amorphous HfO2 with 6.7 OH/nm², reaction acetone → acetone* (bound by its C and its O), 1.19 nm² supercell, gas pressure 10 Pa by transition-state theory on HSE06-D3(BJ)//r2SCAN+rVV10 (remark: r2SCAN+rVV10 missed its lab check on sticking probabilities; one patch of a glass that a learned potential made; with estimated vibrations) → log10 of the first-order rate constant for reaction of the adsorbed species, in s⁻¹, at 250 °C 6.1
Mo(110), with half a layer of O in threefold hollows (2×1), reaction MoO2Cl2 → MoO2Cl* + Cl* at a full inhibitor layer of butanethiol (bound by BuSH → C4H9S* + ½ H2; 5.0 per nm²), 1.82 nm² cell, gas at 10 Pa by transition-state theory on r2SCAN+rVV10 (remark: not checked against measurements; from a constrained structure, not a true saddle; the inhibitors move aside, over an unknown barrier; the product can fall back, so it assumes a further step that takes 1 s; the top may be a constrained point on the way into the layer; with estimated vibrations) → common logarithm of the net per-site reaction rate in s⁻¹ at 250 °C, competition from other reactions ignored -13.9, common logarithm of the net per-site reaction rate in s⁻¹ at 400 °C, competition from other reactions ignored -14.1, common logarithm of the net per-site reaction rate in s⁻¹ at 550 °C, competition from other reactions ignored -14.2
pristine W(110), reaction C7H18NSi* → CH2* + C6H16NSi* at a full inhibitor layer of (diethylamino)trimethylsilane (bound by SiMe3(NEt2) → SiC7H18N* + ½ H2; 2.0 per nm²), in-plane cell area 1.48 nm² by transition-state theory on optB88-vdW//r2SCAN+rVV10 (remark: r2SCAN+rVV10 missed its lab check on layers' densities and losses; faster ways of decomposing weren't searched; the product can fall back, so it assumes a further step that takes 1 s; the products may lie far above their lowest places; with estimated vibrations) → common logarithm of the net per-site reaction rate in s⁻¹ at 150 °C, competition from other reactions ignored 4.7, common logarithm of the net per-site reaction rate in s⁻¹ at 250 °C, competition from other reactions ignored 3.7, common logarithm of the net per-site reaction rate in s⁻¹ at 350 °C, competition from other reactions ignored 2.9, common logarithm of the net per-site reaction rate in s⁻¹ at 450 °C, competition from other reactions ignored 2.4
amorphous SiO2 with 4.1 OH per nm², reaction O-H* + Mo(NMe2)4 → O-Mo(NMe2)3* + HNMe2 (Mo(NMe2)4 = tetrakis(dimethylamido)molybdenum) at a full inhibitor layer of bis(dimethylamino)dimethylsilane (bound by SiMe2(NMe2)2 + H* → SiC4H12N* + C2H7N; 2.1 per nm²), less one molecule per cell,, 1.45 nm² cell, gas at 10 Pa by transition-state theory on rev-vdW-DF2//r2SCAN+rVV10 (remark: not checked against measurements; one patch of a glass that a learned potential made; the reference layer relaxed to a lower form; the slab has a lower form; with estimated vibrations) → common logarithm of the net per-site reaction rate in s⁻¹ at 150 °C, competition from other reactions ignored -2.8, common logarithm of the net per-site reaction rate in s⁻¹ at 250 °C, competition from other reactions ignored -3.0, common logarithm of the net per-site reaction rate in s⁻¹ at 350 °C, competition from other reactions ignored -3.1
bare Ru(0001), reaction [C4H9S]* + TaCl5 → Cl* + [C4H9S]TaCl4 at a full inhibitor layer of butanethiol (bound by BuSH → C4H9S* + ½ H2; 5.7 per nm²), 1.57 nm² cell, gas at 10 Pa by transition-state theory on optB88-vdW//r2SCAN+rVV10 (remark: not checked against measurements; from a constrained structure, not a true saddle; the top may be a constrained point on the way into the layer; with estimated vibrations) → common logarithm of the net per-site reaction rate in s⁻¹ at 250 °C, competition from other reactions ignored -16.6, common logarithm of the net per-site reaction rate in s⁻¹ at 400 °C, competition from other reactions ignored -13.2, common logarithm of the net per-site reaction rate in s⁻¹ at 550 °C, competition from other reactions ignored -10.9
clean TiN(100) surface, reaction [C4H9S]* + ZrCl4 → Cl* + [C4H9S]ZrCl3 at a full inhibitor layer of butanethiol (bound by BuSH → C4H9S* + ½ H2; 5.6 per nm²), 1.78 nm² supercell, gas pressure 10 Pa by transition-state theory on optB88-vdW//r2SCAN+rVV10 (remark: not checked against measurements; from a constrained structure, not a true saddle; the reference layer relaxed to a lower form; the top may be a constrained point on the way into the layer; with estimated vibrations) → log10 of the first-order rate constant for reaction of the adsorbed species, in s⁻¹, at 250 °C -15.9, base-10 logarithm of the reactive sticking coefficient, 250 °C -29.1
a-Si3N4 slab terminated by NH2 (4.3 nm⁻²) and NH (4.3 nm⁻²), reaction Mo(CO)6 → MoC6O6(NH2)* (in which the surface's Si-N bond parts, with what it took from the surface in brackets) at a full inhibitor layer of octylphosphonic acid (bound by OctPO3H2 + NH2* → PC8H18O3* + NH3; 4.3 per nm²), less one molecule per cell,, 1.16 nm² supercell, gas pressure 10 Pa by transition-state theory on ωB97M-V//r2SCAN+rVV10 (remark: not checked against measurements; from a constrained structure, not a true saddle; its edge-sharing tetrahedra may be unusually reactive; one patch of a glass that a learned potential made; the final products' energy is unknown; the reference layer relaxed to a lower form; the slab has a lower form; with estimated vibrations) → common logarithm of the net per-site reaction rate in s⁻¹ at 150 °C, competition from other reactions ignored -49.0, common logarithm of the net per-site reaction rate in s⁻¹ at 250 °C, competition from other reactions ignored -39.7, common logarithm of the net per-site reaction rate in s⁻¹ at 350 °C, competition from other reactions ignored -33.3
disordered RuO2 layer on Ru(0001), with 3.8 OH per nm² (a model of ruthenium's native oxide), carrying the product of O-H* + RuO4 → O-RuO3(OH)*, reaction RuO3(OH)* + H2 → (RuO3(OH)·H2)* (with its H-H bond parted), 1.57 nm² cell by r2SCAN+rVV10 (remark: one patch of a glass that a learned potential made; the reference surface relaxed to a lower form; the surface rearranged as it relaxed) → H-O distance at the transition state (a bond that the reaction forms, shorter of two) 1.40 Å, H-O distance at the transition state (a bond that the reaction forms, longer of two) 1.50 Å, H-H separation in the transition state, bond broken in the reaction 0.91 Å, lower bound on the imaginary frequency of the transition state 1284 1/cm, ΔE_ZPE of the transition state with respect to the isolated reactants 0.08 eV
bare Cu(111), reaction [C4H10O3P]* + Ru(tmm)(CO)3 → [C4H10O3P]Ru(tmm)(CO)2* + CO (Ru(tmm)(CO)3 = tricarbonyl(trimethylenemethane)ruthenium) at a full inhibitor layer of butylphosphonic acid (bound by BuPO3H2 → PC4H10O3* + ½ H2; 5.4 per nm²), 1.48 nm² cell, gas at 10 Pa by transition-state theory on optB88-vdW//r2SCAN+rVV10 (remark: not checked against measurements; from a constrained structure, not a true saddle; with estimated vibrations) → log10 of the first-order rate constant for reaction of the adsorbed species, in s⁻¹, at 250 °C -40.0
GaN(0001) fully covered by OH and H2O in a 3:1 ratio, one per top Ga site, reaction MoCl5 → MoCl5* (in which the surface's O-H bond parts), in-plane cell area 1.05 nm² by HSE06-D3(BJ)//r2SCAN+rVV10 (remark: r2SCAN+rVV10 missed its lab check on barriers; from a constrained structure, not a true saddle; the polar slab has an unscreened field; the slab has a lower form) → apparent barrier (transition state vs. separated reactants) -0.56 eV
Si(100)-(2×1), with one OH and one H on each dimer, and every OH on the same side of the row, tetrakis(dimethylamido)hafnium adsorbed on a full inhibitor layer of (dimethylamino)trimethylsilane (bound by SiMe3(NMe2) + H* → SiC3H9* + C2H7N; 3.4 per nm²), less one molecule per cell,, 1.18 nm² cell, gas at 10 Pa by transition-state theory on rev-vdW-DF2//r2SCAN+rVV10 (remark: not checked against measurements; with estimated vibrations) → log₁₀ of the equilibrium fractional surface coverage of the undissociated molecule at 250 °C, reactions excluded -8.5
a-Al2O3 (7.2 OH/nm²) bearing O-MoOF3* from O-H* + MoOF4 → O-MoOF3* + HF, reaction MoOF3* + H2 → MoHOF2* + HF, 1.11 nm² supercell, gas pressure 10 Pa by transition-state theory on rev-vdW-DF2//r2SCAN+rVV10 (remark: not checked against measurements; a lower path may exist; one patch of a glass that a learned potential made; the slab has a lower form) → common logarithm of the net per-site reaction rate in s⁻¹ at 150 °C, competition from other reactions ignored -13.2, common logarithm of the net per-site reaction rate in s⁻¹ at 250 °C, competition from other reactions ignored -10.2, common logarithm of the net per-site reaction rate in s⁻¹ at 350 °C, competition from other reactions ignored -8.2, common logarithm of the net per-site reaction rate in s⁻¹ at 450 °C, competition from other reactions ignored -6.7
native oxide of molybdenum, modeled as amorphous MoO3 with 4.1 OH per nm², reaction O-H* + Hf(MeCp)2Me2 → O-Hf(MeCp)2Me* + CH4 (Hf(MeCp)2Me2 = dimethylbis(methylcyclopentadienyl)hafnium), 1.46 nm² supercell, gas pressure 10 Pa by transition-state theory on r2SCAN+rVV10 (remark: this method missed its lab check on sticking probabilities; from a constrained structure, not a true saddle; one patch of a glass that a learned potential made; with estimated vibrations) → Arrhenius activation energy of the surface reaction starting from the adsorbed state at 250 °C 0.42 eV, log10 A (s⁻¹), reaction from the adsorbed state, 250 °C 12.0, log10 of the first-order rate constant for reaction of the adsorbed species, in s⁻¹, at 250 °C 7.9, base-10 logarithm of the reactive sticking coefficient, 250 °C -1.2
(0001) surface of wurtzite CoO bearing 5.7 bridging OH groups per square nanometre, representing cobalt native oxide, reaction O-H* + HfCl4 → O-HfCl3* + HCl at a full inhibitor layer of 3-hexyne (bound by hexyne + H* → C6H11*; 2.8 per nm²), less one molecule per cell,, 1.40 nm² supercell, gas pressure 10 Pa by transition-state theory on r2SCAN+rVV10 (remark: not checked against measurements; from a constrained structure, not a true saddle; the products lie above the transition state; with estimated vibrations) → common logarithm of the net per-site reaction rate in s⁻¹ at 150 °C, competition from other reactions ignored 0.0, common logarithm of the net per-site reaction rate in s⁻¹ at 250 °C, competition from other reactions ignored 2.5, common logarithm of the net per-site reaction rate in s⁻¹ at 350 °C, competition from other reactions ignored 3.9
pristine Rh(111), reaction Ru(EtCp)2 → C14H17Ru* + H* (by C-H scission; Ru(EtCp)2 = bis(ethylcyclopentadienyl)ruthenium) at a full inhibitor layer of butanethiol (bound by BuSH → C4H9S* + ½ H2; 7.0 per nm²), less one molecule per cell,, in-plane cell area 0.99 nm² by r2SCAN+rVV10 (remark: r2SCAN+rVV10's magnetism here may be an artefact; the reference layer relaxed to a lower form) → reacting C···H separation at the transition state 1.65 Å, reacting H···Rh separation at the transition state 1.62 Å, reacting C···Rh separation at the transition state 2.28 Å
Si0.5Ge0.5(100) surface in which each Si–Ge dimer has OH on Si and H on Ge, with the OH alternating between the two sides of the row, reaction O-[C3H9Si]* + MoO2Cl2 → O-MoOCl2(O[C3H9Si])* at a full inhibitor layer of (dimethylamino)trimethylsilane (bound by SiMe3(NMe2) + H* → SiC3H9* + C2H7N; 3.3 per nm²), less one molecule per cell,, 1.22 nm² supercell, gas pressure 10 Pa by transition-state theory on optB88-vdW//r2SCAN+rVV10 (remark: not checked against measurements; one random arrangement of the alloy; with estimated vibrations) → log10 of the first-order rate constant for reaction of the adsorbed species, in s⁻¹, at 400 °C 0.2